{"compound": "alpha-quartz SiO₂", "space_group": "P3₂21, No. 154", "system": "Br at the O position (Br_O), charge state +1", "method": "r²SCAN", "remark": "such values missed their lab check", "O 1s BE shift vs. the defect-free crystal in the initial-state approximation (single atom 3.2 Å from the defect centre, 3rd highest in value of 3 environments at this distance) [eV]": 0.70, "initial-state O 1s core-level binding energy shift relative to the pristine crystal for an atom 3.2 Å from the defect center (2nd highest value among 3 inequivalent site types at that distance) [eV]": 1.39, "initial-state O 1s ΔBE referenced to the defect-free host (1 atom, distance to defect center 3.2 Å, algebraic maximum over 3 nonequivalent sites at that distance) [eV]": 1.49, "ΔEB(O 1s) w.r.t. perfect bulk (initial-state approx., 1 atom, 3.3 Å from defect center) [eV]": 0.70}